Calculated properties

tetragonal Sc6Ga2CO (space group P4/mmm, #123)
functional: r²SCAN
remark: metallic, and in good metals electrons carry most of the heat
B/G: 1.26
speed of sound (longitudinal): 7.26 km/s
transverse acoustic velocity: 4.51 km/s
v_m: 4.97 km/s
Debye temperature: 575 K
minimum phonon thermal conductivity: 1.4 W/(m·K)

monoclinic Y4Te3S4 (space group C2/m, #12)
functional: r²SCAN+rVV10
B/G: 2.06
speed of sound (longitudinal): 4.43 km/s
transverse acoustic velocity: 2.40 km/s
v_m: 2.68 km/s
Debye temperature: 265 K
minimum phonon thermal conductivity: 0.56 W/(m·K)

K3Pb2NpTe6 (space group C2/m)
functional: r²SCAN+rVV10
remark: metallic, and in good metals electrons carry most of the heat
B/G: 2.03
speed of sound (longitudinal): 2.84 km/s
transverse acoustic velocity: 1.55 km/s
v_m: 1.72 km/s
Debye temperature: 155 K
minimum phonon thermal conductivity: 0.30 W/(m·K)

Tm3Pt2Ga9 (space group Immm)
functional: r²SCAN
remark: metallic, and in good metals electrons carry most of the heat
B/G: 1.74
speed of sound (longitudinal): 4.22 km/s
transverse acoustic velocity: 2.40 km/s
v_m: 2.67 km/s
Debye temperature: 304 K
minimum phonon thermal conductivity: 0.74 W/(m·K)

Ba2PdCu3 (space group Fmmm)
functional: r²SCAN
remark: metallic, and in good metals electrons carry most of the heat
B/G: 2.20
speed of sound (longitudinal): 3.48 km/s
transverse acoustic velocity: 1.85 km/s
v_m: 2.07 km/s
Debye temperature: 212 K
minimum phonon thermal conductivity: 0.47 W/(m·K)

triclinic MgRu2O8 (space group P1, #1)
functional: r²SCAN+rVV10
B/G: 2.32
speed of sound (longitudinal): 2.70 km/s
transverse acoustic velocity: 1.41 km/s
v_m: 1.58 km/s
Debye temperature: 186 K
minimum phonon thermal conductivity: 0.48 W/(m·K)

hexagonal PdCrS2 (space group P63/mmc, #194)
functional: r²SCAN
remark: metallic, and in good metals electrons carry most of the heat
B/G: 1.88
speed of sound (longitudinal): 5.15 km/s
transverse acoustic velocity: 2.87 km/s
v_m: 3.20 km/s
Debye temperature: 375 K
minimum phonon thermal conductivity: 0.94 W/(m·K)

C12H12Br2CdN2O2 (space group P-1)
functional: r²SCAN+rVV10
B/G: 1.90
speed of sound (longitudinal): 3.76 km/s
transverse acoustic velocity: 2.09 km/s
v_m: 2.33 km/s
Debye temperature: 320 K
minimum phonon thermal conductivity: 0.94 W/(m·K)

HfVIr (space group Imma)
functional: r²SCAN
remark: metallic, and in good metals electrons carry most of the heat
B/G: 2.43
speed of sound (longitudinal): 4.93 km/s
transverse acoustic velocity: 2.54 km/s
v_m: 2.85 km/s
Debye temperature: 335 K
minimum phonon thermal conductivity: 0.87 W/(m·K)

orthorhombic Mg3Se2S (space group Immm, #71)
functional: r²SCAN
B/G: 1.42
speed of sound (longitudinal): 6.04 km/s
transverse acoustic velocity: 3.64 km/s
v_m: 4.03 km/s
Debye temperature: 445 K
minimum phonon thermal conductivity: 1.0 W/(m·K)

hexagonal Ti2AlB6 (space group P6/mmm, #191)
functional: r²SCAN
remark: metallic, and in good metals electrons carry most of the heat
B/G: 1.22
speed of sound (longitudinal): 11.0 km/s
transverse acoustic velocity: 6.86 km/s
v_m: 7.56 km/s
Debye temperature: 1102 K
minimum phonon thermal conductivity: 3.3 W/(m·K)

tetragonal NiIr3 (space group P4/mmm, #123)
functional: r²SCAN
remark: metallic, and in good metals electrons carry most of the heat
B/G: 1.67
speed of sound (longitudinal): 5.42 km/s
transverse acoustic velocity: 3.13 km/s
v_m: 3.47 km/s
Debye temperature: 436 K
minimum phonon thermal conductivity: 1.2 W/(m·K)

monoclinic Ti2CoRhAs2 (space group Pm, #6)
functional: r²SCAN
B/G: 2.24
speed of sound (longitudinal): 6.16 km/s
transverse acoustic velocity: 3.26 km/s
v_m: 3.64 km/s
Debye temperature: 434 K
minimum phonon thermal conductivity: 1.1 W/(m·K)

tetragonal Sr5Bi3F (space group I4/mcm, #140)
functional: r²SCAN+rVV10
B/G: 1.48
speed of sound (longitudinal): 3.31 km/s
transverse acoustic velocity: 1.97 km/s
v_m: 2.19 km/s
Debye temperature: 201 K
minimum phonon thermal conductivity: 0.39 W/(m·K)

Mg5AgIn (space group P4/mmm)
functional: r²SCAN
remark: metallic, and in good metals electrons carry most of the heat
B/G: 1.90
speed of sound (longitudinal): 4.61 km/s
transverse acoustic velocity: 2.57 km/s
v_m: 2.86 km/s
Debye temperature: 302 K
minimum phonon thermal conductivity: 0.68 W/(m·K)

orthorhombic Mg7Sn2Bi2 (space group Cmmm, #65)
functional: r²SCAN
B/G: 1.60
speed of sound (longitudinal): 3.81 km/s
transverse acoustic velocity: 2.22 km/s
v_m: 2.47 km/s
Debye temperature: 241 K
minimum phonon thermal conductivity: 0.49 W/(m·K)

monoclinic Na4MgSi2Te6 (space group C2, #5)
functional: r²SCAN+rVV10
B/G: 1.59
speed of sound (longitudinal): 3.40 km/s
transverse acoustic velocity: 1.99 km/s
v_m: 2.21 km/s
Debye temperature: 214 K
minimum phonon thermal conductivity: 0.44 W/(m·K)

cubic BaCu3Se3 (space group Pm-3n, #223)
functional: r²SCAN
remark: metallic, and in good metals electrons carry most of the heat
B/G: 9.23
speed of sound (longitudinal): 3.53 km/s
transverse acoustic velocity: 1.09 km/s
v_m: 1.24 km/s
Debye temperature: 131 K
minimum phonon thermal conductivity: 0.40 W/(m·K)

tetragonal Y5Zn2Al (space group I4/mcm, #140)
functional: r²SCAN
remark: metallic, and in good metals electrons carry most of the heat
B/G: 2.38
speed of sound (longitudinal): 4.23 km/s
transverse acoustic velocity: 2.19 km/s
v_m: 2.46 km/s
Debye temperature: 247 K
minimum phonon thermal conductivity: 0.55 W/(m·K)

tetragonal Zr2Pd9Ga (space group P4/mmm, #123)
functional: r²SCAN
remark: metallic, and in good metals electrons carry most of the heat
B/G: 2.32
speed of sound (longitudinal): 5.15 km/s
transverse acoustic velocity: 2.70 km/s
v_m: 3.02 km/s
Debye temperature: 360 K
minimum phonon thermal conductivity: 0.94 W/(m·K)

Sr2PtRhN2 (space group Pmmm)
functional: r²SCAN
remark: metallic, and in good metals electrons carry most of the heat
B/G: 2.14
speed of sound (longitudinal): 4.85 km/s
transverse acoustic velocity: 2.60 km/s
v_m: 2.90 km/s
Debye temperature: 326 K
minimum phonon thermal conductivity: 0.80 W/(m·K)

tetragonal Ba2Sr2Au (space group P4/mmm, #123)
functional: r²SCAN
remark: metallic, and in good metals electrons carry most of the heat
B/G: 1.95
speed of sound (longitudinal): 2.63 km/s
transverse acoustic velocity: 1.45 km/s
v_m: 1.62 km/s
Debye temperature: 130 K
minimum phonon thermal conductivity: 0.22 W/(m·K)

GdRu3B2 (space group P6/mmm)
functional: r²SCAN
remark: metallic, and in good metals electrons carry most of the heat
B/G: 2.30
speed of sound (longitudinal): 5.98 km/s
transverse acoustic velocity: 3.14 km/s
v_m: 3.51 km/s
Debye temperature: 443 K
minimum phonon thermal conductivity: 1.2 W/(m·K)

orthorhombic LaPO4 (space group Cmcm, #63)
functional: r²SCAN
B/G: 2.72
speed of sound (longitudinal): 5.81 km/s
transverse acoustic velocity: 2.89 km/s
v_m: 3.24 km/s
Debye temperature: 400 K
minimum phonon thermal conductivity: 1.1 W/(m·K)